Computed values

NbBi₂TlO₆ (R3, no. 146) by r2SCAN -> electrons per atom (filled shells, Tl 6s) 1.9, band centre from the valence band top (filled shells, Tl 6s) -3.27 eV, electrons per atom (filled shells, Tl 6p) 0.6, band centre from the valence band top (filled shells, Tl 6p) -2.56 eV, electrons per atom (filled shells, Bi 6s) 1.7, band centre from the valence band top (filled shells, Bi 6s) -7.79 eV
SnInMgSc (Pmmm, no. 47) by r2SCAN -> electrons per atom (filled shells, Sc 3d) 2.1, band centre from the Fermi level (filled shells, Sc 3d) -1.81 eV, electrons per atom (filled shells, In 5s) 1.3, band centre from the Fermi level (filled shells, In 5s) -5.87 eV, electrons per atom (filled shells, In 5p) 2.5, band centre from the Fermi level (filled shells, In 5p) -3.21 eV
AlZr₆C₄ (Cmcm, no. 63) by r2SCAN -> states at the Fermi level per eV per atom of its element (Zr 4d) 0.56, states at the Fermi level per eV per atom of its element (Al 3p) 0.22, states at the Fermi level per eV per atom of its element (C 2p) 0.097
C₁₄H₁₆ClNO₂ (P2₁, no. 4) by r2SCAN+rVV10 shifted to the HSE06 gap -> onset of direct absorption at 1 per μm 5.37 eV, computed onset above band gap 0.04 eV, onset of direct absorption at 10 per μm 5.40 eV, direct absorption at 589 nm 0.00 per μm, efficiency of an ideal solar cell 0.5 μm thick by direct absorption 0.0 %
CsTcS₂O₈ (P3̄, no. 147) by r2SCAN -> electrons per atom (filled shells, Cs 5p) 6.0, band centre from the valence band top (filled shells, Cs 5p) -8.39 eV, electrons per atom (filled shells, Tc 4d) 5.0, band centre from the valence band top (filled shells, Tc 4d) -2.69 eV, electrons per atom (filled shells, S 3p) 1.2, band centre from the valence band top (filled shells, S 3p) -9.13 eV
Ir₂Y₅Ge (I4/mcm, no. 140) by r2SCAN -> plasma frequency 2.39 eV, rms Fermi velocity 2.41 ×10⁵ m/s, resistivity times mean free path 22.8 ×10⁻¹⁶ Ω m², lowest plasma frequency 2.36 eV, highest plasma frequency 2.44 eV, resistivity times mean free path along best axis 20.6 ×10⁻¹⁶ Ω m²
Na₃CO₃Cl (R3̄c, no. 167) by r2SCAN -> mean Bader charge (Na) 0.88 e, mean Bader charge (C) 2.33 e, mean Bader charge (O) -1.37 e, mean Bader charge (Cl) -0.85 e
BaUTe4 (C2/m) by r2SCAN+rVV10 -> mean Bader charge (Ba) 1.39 e, mean Bader charge (U) 1.75 e, mean Bader charge (Te) -0.79 e
C14 Ni₃Ta₂Si by r2SCAN -> field gradient Vzz (Ta) -4.12 ×10²¹ V/m², field gradient's asymmetry (Ta) 0.00, quadrupole coupling size (Ta) 316 MHz, highest NQR line (Ta) 67.7 MHz, field gradient Vzz (Ni) -0.97 ×10²¹ V/m², field gradient's asymmetry (Ni) 0.39
TiRhPdCu (F-43m) by r2SCAN -> wavelength (dip in reflectance) 630 nm, reflectance (dip in reflectance) 47 %
Ba12MgAu5 (Immm) by r2SCAN -> mean Bader basin volume (Ba) 39.9 Å³, mean Bader basin volume (Mg) 69.3 Å³, mean Bader basin volume (Au) 44.6 Å³
PdCa₂F₆ (P4₂/mnm, no. 136) by r2SCAN -> computed band gap 2.47 eV
SrCaLaBiO6 (P-4n2) by r2SCAN shifted to the HSE06 gap -> refractive index at long wavelengths 1.99, electronic permittivity 3.98, refractive index at 589 nm 2.04, birefringence at long wavelengths 0.059, birefringence at 589 nm 0.061, Abbe number 28
Sc₂Sm₂BaO₇ (P4₂/mnm, no. 136) by HSE06 (remark: 4f levels left out) -> computed least direct gap 5.29 eV
IrFe₇ (P4/mmm, no. 123) by r2SCAN -> unscreened plasma energy of free electrons 5.15 eV, least unscreened plasma energy over polarisations 5.06 eV, lowest plasmon 16.13 eV, plasmonic quality −ε1/ε2 at 633 nm 0.10, sunlight absorbed by an opaque piece 39 %, daylight through a 10 nm film 22 %
LaGeF7 (P21/c) by r2SCAN -> field gradient Vzz (La) -10.4 ×10²¹ V/m², field gradient's asymmetry (La) 0.81, quadrupole coupling size (La) 52.0 MHz, highest NQR line (La) 10.4 MHz, field gradient Vzz (Ge) -0.43 ×10²¹ V/m², field gradient's asymmetry (Ge) 0.92
Rb₂GeSe₃ (C2/m, no. 12) by r2SCAN+rVV10 -> distance to the next valence band 0.02 eV
PbAgK₂F₆ (P2₁/c, no. 14) by r2SCAN -> field gradient Vzz (K) -1.13 ×10²¹ V/m², field gradient's asymmetry (K) 0.41, quadrupole coupling size (K) 1.65 MHz, highest NQR line (K) 0.848 MHz, field gradient Vzz (Pb) 2.75 ×10²¹ V/m², field gradient's asymmetry (Pb) 0.67
RhNiFeMo (I4̄m2, no. 119) by r2SCAN -> formation energy -0.07 eV/atom
Au₂PbF₈ (I422, no. 97) by r2SCAN -> electrons per atom (filled shells, F 2p) 5.5, band centre from the valence band top (filled shells, F 2p) -3.06 eV
InCe₃K₄Se₈ (R3̄m, no. 166) by r2SCAN+rVV10 -> formation energy -1.75 eV/atom
V6NiPd (Pm-3) by r2SCAN -> colour CIELAB (L*) 86, colour CIELAB (a*) -1, colour CIELAB (b*) 9, colour CIELAB (C*) 9
IrY₂Si₂ (C2/m, no. 12) by r2SCAN -> volume 19.6 Å³/atom
Y3Rh9Zn3Si2 (P-62m) by r2SCAN -> unscreened plasma energy of free electrons 2.85 eV, lowest plasmon 14.26 eV, plasmonic quality −ε1/ε2 at 633 nm 0.04, sunlight absorbed by an opaque piece 42 %, daylight through a 10 nm film 25 %, width of hyperbolic range 0.00 eV
Ti2Br3Cl3 (Pm) by r2SCAN+U+rVV10 -> energy above hull 28 meV/atom, density 3.41 g/cm³
Bi₃La₂Sr₄O₂ (I4/mmm, no. 139) by r2SCAN+rVV10 -> colour CIELAB (L*) 65, colour CIELAB (a*) -5, colour CIELAB (b*) -1, colour CIELAB (C*) 5
RhNi₂ (Immm, no. 71) by r2SCAN -> reflectance (450 nm) 70 %, reflectance (550 nm) 69 %, reflectance (633 nm) 71 %, reflectance (650 nm) 71 %
Mo₂Te₃Se (Pm, no. 6) by r2SCAN+rVV10 -> electrons per atom (filled shells, Se 4p) 4.2, band centre from the Fermi level (filled shells, Se 4p) -3.89 eV
Ag₂Mg₇Sr₃ (R3̄m, no. 166) by r2SCAN -> electrons per atom (filled shells, Ag 4d) 9.9, band centre from the Fermi level (filled shells, Ag 4d) -5.14 eV
Hf₁₅CaO₃₁ (P1, no. 1) by r2SCAN -> mean Bader basin volume (Ca) 11.9 Å³, mean Bader basin volume (Hf) 9.9 Å³, mean Bader basin volume (O) 12.2 Å³
Sn₆AuAg₃ (P2₁/c, no. 14) by r2SCAN -> electrons per atom (filled shells, Sn 5p) 2.6, band centre from the Fermi level (filled shells, Sn 5p) -3.10 eV
VCl2·2H2O (C2/m) by r2SCAN+U+rVV10 -> distance to the next valence band of its spin 0.18 eV